Computed values

Calculations on MnV5O6 in C2/m with PBE+U yield a density of 5.27 g/cc.

With r2SCAN+rVV10, we obtain for La2PoI2 in R-3m a density of 6.20 g/cc, an atomization energy per atom of 4.32 eV/atom and a DOS at the Fermi level of 0.56 per eV per atom.

With r2SCAN+rVV10, we obtain for Mg2HgZnPo4 in Pmn2_1 a density of 6.74 g/cc, an energy above the lowest-energy combination of other phases of 28 meV per atom and an atomization energy per atom of 2.40 eV/atom.

Calculations on BaCaMg in I4mm with DFT-r2SCAN yield a density of 2.64 g/cc, an atomization energy per atom of 1.97 eV/atom and a DOS at the Fermi level of 1.10 per eV per atom.